According to r²SCAN on r²SCAN+rVV10 geometries, a C atom (in C5H5F3O2; bonded to H and 2 C) of reacted trifluoroacetylacetone (enol) (turned into C6H8F3O2 (with CH3 from the slab, on Si)) on (101) face of alpha-cristobalite SiO2 with 2.4 O-bound trimethylsilyl groups and 2.4 OH groups per square nanometre (coverage 0.61 × 10¹⁴ cm⁻²) (remark: one of several forms of this termination; other products may be lower) has a ground-state Bader charge of C of -0.08 e, an atoms-in-molecules (AIM) charge on C with the core vacancy present and its charge counted of -1.22 e and a core-hole-induced increase in the adsorbate's Bader electron count (overestimates CT) of 0.19.